compound & space group & case & functional & remark & result \\
\hline
BSG oxide with a 4:15 B-to-Si atomic ratio (simulation cell Si$_{30}$B$_8$O$_{72}$) & - & one Ar atom, at the migration bottleneck of one glass model, inside a ring with 6 Si, 2 B and 8 O members, centred 2.02 Å from the nearest atom before gas insertion, tightest contact 2.57 Å from guest Ar to host O & r2SCAN+rVV10 & the glass is a bond-switching model & hopping distance for the barrier crossing 6.1 Å; Δr$_{max}$ of the glass atoms (initial to final state of the jump) 0.5 Å; diffusion barrier of that individual hop from its less stable site, with coarser settings 0.45 eV; diffusion barrier of that individual hop from its more stable site, with coarser settings 1.51 eV \\
first intermediate on the reaction profile for Ga-P bond breaking in water with HF as the etchant (GaP represented by the Ga(OH)$_2$(H$_2$O)-PH$_2$ cluster) & - & 1 further explicit water, etchant at 1 mol/L, a path on which the metal first binds the new group; at this point: with the bond whole and a new group other than water on the metal & ωB97M-V/SMD//B3LYP-D4 & - & Wiberg bond index (WBI) for the Ga-P bond to the departing group 0.96; intrinsic atomic orbital partial charge on the central gallium atom 1.16 e; partial charge on the leaving phosphorus from intrinsic atomic orbital analysis -0.21 e; Wiberg bond index of the newly formed Ga–F bond 0.55 \\
bare Co(0001) & - & MoCl5 adsorbed on a full inhibitor layer of aniline (bound by aniline → C6H6N* + ½ H2; 2.0 per nm²), 1.47 nm² cell & transition-state theory on rev-vdW-DF2//r2SCAN+rVV10 & not checked against measurements; the inhibitors move aside, over an unknown barrier; with estimated vibrations & E$_a$(molecular desorption, 400 °C) in the Arrhenius rate law 2.85 eV; log10 of the molecular desorption rate constant in s⁻¹ at 250 °C -9.6; log10 of the molecular desorption rate constant in s⁻¹ at 400 °C -3.4; log10 of the molecular desorption rate constant in s⁻¹ at 550 °C 0.5 \\
wurtzite-type CoO(0001) surface with a bridging OH coverage of 5.7 nm⁻² (model of the native oxide of Co) & - & H2O adsorbed on a full inhibitor layer of acetylacetone (enol) (bound by Hacac + OH* → C5H7O2* + H2O; 2.8 per nm²), supercell area of 1.40 nm² & transition-state theory on HSE06-D3(BJ)//r2SCAN+rVV10 & r2SCAN+rVV10 missed its lab check on layers' densities and losses; includes a rearrangement of the surface & E$_a$(molecular desorption, 250 °C) in the Arrhenius rate law 0.85 eV; log10 of the molecular desorption rate constant in s⁻¹ at 150 °C 7.0; log10 of the molecular desorption rate constant in s⁻¹ at 250 °C 9.0; log10 of the molecular desorption rate constant in s⁻¹ at 350 °C 10.3; log10 of the molecular desorption rate constant in s⁻¹ at 450 °C 11.2 \\
2H-molybdenum ditelluride & P6$_3$/mmc & substitutional Si on the Mo site & r2SCAN+rVV10 & - & net atomic charge of Si from Bader analysis, defect charge state +2 0.42 e; net atomic charge of Si from Bader analysis, defect charge state 0 0.46 e; net atomic charge of Si from Bader analysis, defect charge state -1 0.50 e; net atomic charge of Si from Bader analysis, defect charge state -2 0.47 e \\
an antiparallel bilayer of PtSe2 in AbC AcB stacking & - & sites lettered from the bottom, anions in capitals, in an applied vertical field D/ε0, positive upward, atoms held fixed & HSE06 on r2SCAN+rVV10 geometries & not checked against measurements & computed energy gap in an applied field of -2 V/nm 1.207 eV; computed energy gap in an applied field of 0 V/nm 1.224 eV; computed energy gap in an applied field of 2 V/nm 1.226 eV \\
InGaZnO$_4$ in a low-density amorphous state at 5.24 g/cm³ & - & Zn atom (with a share of the trapped electrons; neighbours O at 1.92 and 1.94 Å; nearest metal Ga at 2.55 Å; 1.4 Å from the defect) at an O vacancy (charge 0; the missing O was bonded to 1 Ga and 2 Zn; nearest metals Zn at 1.4 Å, Zn at 1.6 Å, Ga at 1.6 Å, Zn at 3.5 Å and Ga at 3.6 Å) & DFT (r2SCAN) & a learned potential made the glass & number of s electrons gained within the atom's sphere on introducing the defect 0.05 \\
wurtzite beryllium oxide & P6$_3$mc & substitutional La on the Be site, Δμ$_i$ = 0 for all elements, relative to the elemental phases & r2SCAN with HSE06 band edges & not checked against measurements & E$_{form}$ (E$_F$ at midgap) 5.94 eV; equilibrium charge state for a mid-gap Fermi level 1 e \\
a-Si$_2$N$_2$O with NH$_2$, OH and NH surface densities of 1.7, 3.4 and 3.4 nm⁻² & - & reaction O-H* + BCl3 → O-BCl2* + HCl, supercell area of 1.18 nm² & HSE06-D3(BJ)//r2SCAN+rVV10 & r2SCAN+rVV10 missed its lab check on barriers; a lower path may exist; a proton moves first, over the path's highest saddle; its edge-sharing tetrahedra may be unusually reactive; one patch of a glass that a learned potential made; the slab has a lower form & transition-state energy (relative to the separated reactants, after a proton's move) -1.36 eV; transition-state energy of a proton's move on adsorption (relative to the separated reactants) -0.95 eV \\
gas-phase dissociative electron attachment e⁻ + As(OMe)3 → As(OMe)2 + OCH3⁻ & - & - & ωB97M-V//ωB97X-D3(BJ) & not checked against measurements & E$_{th}$ (thermochemical, 0 K) 1.80 eV \\
Sn-alloyed anatase TiO$_2$ with 3 Sn on the Ti sublattice per 8 formula units & - & single SQS, zero stress, space group P2, ideal anatase axes with a ≤ b & DFT (LDA) & not checked against measurements; includes local shifts around the defects & mean Ti polar displacement ⟨u$_a$⟩ 0.002 Å; site-averaged Ti polar displacement δ$_b$ 0.002 Å; avg. Ti polar shift ∥ c 0.000 Å; polarization estimated from nominal ionic charges 0.1 μC/cm2 \\
substitutional O at the N site in an amorphous ZrO$_2$ stack between TiN(001) electrodes & - & N = 8.6×10¹³ cm⁻², inside the electrode at 4.2 Å from interface 1, first shell of 6 Ti & hybrid DFT (HSE06) & one site in one model & Q$_{Bader}$(O) -1.50 e \\
amorphous SiO2 with 4.1 OH per nm² & - & reaction O-H* + HfCpCl3 → O-HfCl3* + CpH (HfCpCl3 = trichloro(cyclopentadienyl)hafnium) at a full inhibitor layer of (dimethylamino)trimethylsilane (bound by SiMe3(NMe2) + H* → SiC3H9* + C2H7N; 2.8 per nm²), less one molecule per cell,, 1.45 nm² cell & r2SCAN+rVV10 & one patch of a glass that a learned potential made; the slab has a lower form & H–C distance between the reacting atoms in the transition state 1.43 Å; Hf–O distance between the reacting atoms in the transition state 2.13 Å; O–H distance between the reacting atoms in the transition state 1.23 Å; minimum reacting Hf-C separation at the transition state among 5 2.51 Å; largest of 5 reacting Hf–C interatomic distances at the saddle point 3.70 Å \\
amorphous HfO$_2$ with 6.7×10¹⁴ OH/cm² & - & reaction MoCl5 → MoCl4* + Cl* at a full inhibitor layer of bis(dimethylamino)dimethylsilane (bound by SiMe2(NMe2)2 + H* → SiC4H12N* + C2H7N; 1.7 per nm²), 10 Pa gas pressure, 1.19 nm² cell & transition-state theory on HSE06-D3(BJ)//r2SCAN+rVV10 & not checked against measurements; a higher saddle may lie on the way; an unconfirmed saddle; its electronic state is in doubt; one patch of a glass that a learned potential made; with estimated vibrations & Arrhenius activation energy at 400 °C, relative to the adsorbed state 0.32 eV; log10 of the surface reaction rate constant relative to the adsorbed state, k in s⁻¹, T = 400 °C 8.8; log10 of forward reaction events per site per second at 400 °C, disregarding the reverse reaction 2.0 \\
CH$_3$N(CH$_3$)CH$_2$CNCH$_3$ on Si-terminated CoSi$_2$(111) & - & - & optB88-vdW//rev-vdW-DF2 & the same calculation in rev-vdW-DF2 missed its lab check & ΔE$_f$ (vs. CH$_4$(g), NH$_3$(g), H$_2$(g)) 4.00 eV \\
clean TiN(100) & - & reaction Mo(MeCp)(CO)2(NO) → O* + C8H7MoNO2* (Mo(MeCp)(CO)2(NO) = dicarbonyl(methylcyclopentadienyl)(nitrosyl)molybdenum) at a full inhibitor layer of butanethiol (bound by BuSH → C4H9S* + ½ H2; 5.6 per nm²), less one molecule per cell,, 10 Pa gas pressure, 1.78 nm² cell & transition-state theory on r2SCAN+rVV10 & not checked against measurements; an unconfirmed saddle; the product can fall back, so it assumes a further step that takes 1 s; the reference layer relaxed to a lower form; with estimated vibrations & log10(r$_{net}$ / s⁻¹) per site at 150 °C, competing reactions neglected -18.8; log10(r$_{net}$ / s⁻¹) per site at 250 °C, competing reactions neglected -16.1; log10(r$_{net}$ / s⁻¹) per site at 350 °C, competing reactions neglected -15.8 \\
bare Ru(0001) versus amorphous HfO2 with 6.7 OH per nm² & - & initial uptake of tetrakis(dimethylamido)hafnium after the inhibitor 1,3-dimethylimidazol-2-ylidene (100 Pa; a layer with a one-molecule gap in each cell wherever it stays), precursor at 10 Pa & transition-state theory on r2SCAN+rVV10 (no better than guessing on published processes) & this method missed its lab check on sticking probabilities; first steps on ideal surfaces, not a film's selectivity; one patch of a glass that a learned potential made; this approach missed its lab check on selectivity; uptake on Ru(0001) is rough & lg of the substrate-to-substrate uptake rate ratio, Ru(0001) divided by HfO$_2$, T = 150 °C -11.9; lg of the substrate-to-substrate uptake rate ratio, Ru(0001) divided by HfO$_2$, T = 250 °C -11.7; lg of the substrate-to-substrate uptake rate ratio, Ru(0001) divided by HfO$_2$, T = 350 °C -11.5 \\
organosilicate glass (SiCOH) with one methyl group to three Si (modelled as Si30C10O55H30) & - & reaction Si-O + NH3 → Si-NH2 + H-O of one molecule with one Si-O bond, at one 1.62 Å bond picked for a low transition state, with the attacked Si bonded to 4 O, and the leaving O to 2 Si at an angle of 122° to the bond, with the molecule beside it, before it reacts & r2SCAN+rVV10 & the glass is a bond-switching model; the starting state may be no true minimum & partial charge of the attacked silicon from Bader analysis 3.26 e; Bader effective charge of the departing O atom -1.63 e; Bader charge on the N atom of the molecule -1.19 e; Bader charge of the transferred hydrogen 0.41 e \\
molecular O$_2$ interstitial defect in amorphous GaZnO (Ga/Zn = 5/1) & - & void-adjacent site whose q = 0 configuration is triplet O$_2$ with neither O metal-bound & HSE06 (relaxed in HSE06) & a learned potential made the glass; not checked against measurements, and a related check on crystals missed; one site in one model & effective correlation energy U_eff 0.47 eV \\
polar orthorhombic (Pca21) ZrO2 with In on 6.25% of the cation sites and compensating vacancies on 1.56% of the O sites & - & (111) film at 0% biaxial strain, one quasi-random Zr30In2O63 cell, single domain, axis 1 the long one and 3 along the polarization as counted from fluorite & r2SCAN+rVV10 & not checked against measurements & substrate-clamped piezoelectric constant d$_{33}$,f in the out-of-plane direction -2.00 pm/V \\
the gas-phase dissociative electron attachment e⁻ + ZrBr2 → ZrBr + Br⁻ & - & - & PBE0-D3(BJ)//ωB97X-D3(BJ) & not checked against measurements; a ground state's spin is unsure & E$_{th}$ (thermochemical, 0 K) 1.35 eV \\
fcc Cu(111)/Cu(111) interface with 3 × 10¹⁴ O atoms/cm² between the two sides & - & listed from the bottom up, close-packed rows parallel, the two leads twinned & RPBE & the same calculation in r2SCAN missed its lab check; an idealized interface & minimum work of separation 1.66 J m⁻² \\
gaseous CMe4 & - & name: neopentane & ωB97M-V//ωB97X-D3(BJ) & - & C 2p contribution to the orbital from which the electron is removed in vertical ionisation 75 %; H 1s contribution to the orbital from which the electron is removed in vertical ionisation 22 %; root-mean-square (RMS) radius of the orbital from which the electron is removed in vertical ionization 1.8 Å \\
wurtzite GaN containing 16.7 at.% lanthanum relative to total cations & - & fully relaxed, single Ga$_{40}$La$_8$N$_{48}$ SQS & r2SCAN+rVV10 & not checked against measurements & a-axis lattice constant 3.313 Å; cell length c 5.331 Å \\
gas-phase dissociative ionization e⁻ + Cu(NEtMe) → Cu + NEtMe⁺ (rearranged) + 2 e⁻ & - & - & r2SCAN-D4//ωB97X-D3(BJ) & not checked against measurements & E$_{th}$ (thermochemical, 0 K) 7.31 eV \\
a-InZnO (In:Zn = 1:1) & - & Zn atom (bonded to 4 O and 1 H; to 4 O without the defect; 1.82 Å from the defect) at interstitial H (charge -1; as H on metal; nearest metals Zn at 1.6 Å, Zn at 1.8 Å, In at 2.6 Å, In at 2.8 Å and Zn at 3.2 Å) & DFT (r2SCAN) & not checked against measurements; a learned potential made the glass; usually not the lowest form at this charge; includes a lasting rearrangement of the glass; without the cell's charged background, about 0.2 eV higher per unit of positive charge; with the core hole its sign may differ & Zn 1s binding energy shift without final-state effects, relative to the Zn average in the defect-free film -0.11 eV; initial-state chemical shift of the Zn 1s XPS binding energy from the same atom's defect-free value 0.03 eV \\
polar Pca2₁ phase of Hf$_{0.5}$Zr$_{0.5}$O$_2$ with 6.25 cat.% Y and compensating vacancies on 1.56% of O sites & - & (001) film, biaxial strain ε = +2%, one Hf$_{15}$Zr$_{15}$Y$_2$O$_{63}$ quasirandom cell, lowest-lying unconstrained +P to −P path found, 32 f.u. & DFT (LDA) & not checked against measurements; the path passes a structure below both polar states; may be too low; its saddle is one of uniform reversal & barrier height for polarization switching 17.0 meV per formula unit \\
CNH$_2$ on Si-terminated tetragonal MoSi$_2$(112) & - & - & RPBE//rev-vdW-DF2 & the same calculation in rev-vdW-DF2 missed its lab check & ΔE$_f$ (vs. CH$_4$(g), NH$_3$(g), H$_2$(g)) 2.17 eV \\
single-layer α-In$_2$Se$_3$ & - & at -1% biaxial strain, uniform polarization reversal at fixed lattice, starting with the fourfold metal below and sixfold above, s is the path length over all atoms & r2SCAN+rVV10 & not checked against measurements & height of the middle anion above the metals' mean at s = 0.27 Å 0.40 Å; height of the middle anion above the metals' mean at s = 0.55 Å 0.38 Å; height of the middle anion above the metals' mean at s = 0.76 Å 0.36 Å; height of the middle anion above the metals' mean at s = 1.01 Å 0.32 Å; height of the middle anion above the metals' mean at s = 1.25 Å 0.28 Å; height of the middle anion above the metals' mean at s = 1.58 Å 0.21 Å \\
single F adatom on clean NiSi(010) (Pnma setting with b as the shortest axis) & - & - & transition-state theory on RPBE with r2SCAN+rVV10's prefactor & the same calculation in r2SCAN+rVV10 missed its lab check on barriers; probably depends on the cell's size; the thin slab distorts; the surface is metastable, as it has a lower form & single-path hopping rate in the most favorable direction at 25 °C 3.2e-05 s⁻¹; single-path hopping rate in the most favorable direction at 100 °C 0.093 s⁻¹; single-path hopping rate in the most favorable direction at 250 °C 830 s⁻¹; single-path hopping rate in the most favorable direction at 400 °C 130000 s⁻¹ \\
gas-phase dissociative electron attachment e⁻ + Al(NEtMe)2 → Al(NEtMe) + NEtMe⁻ & - & - & r2SCAN-D4//ωB97X-D3(BJ) & not checked against measurements & E$_{th}$ (thermochemical, 0 K) 1.53 eV \\
isolated system of one neutral beryllium atom and one neutral potassium atom & - & lowest-energy electronic solution found, vs. two non-interacting atoms & scalar-relativistic ωB97M-V & not checked against measurements & E$_{int}$ at R = 1.3 Å 10.77 eV; E$_{int}$ at R = 1.4 Å 8.208 eV; E$_{int}$ at R = 1.5 Å 6.479 eV; E$_{int}$ at R = 1.6 Å 5.234 eV; E$_{int}$ at R = 1.8 Å 3.478 eV; E$_{int}$ at R = 2 Å 2.250 eV \\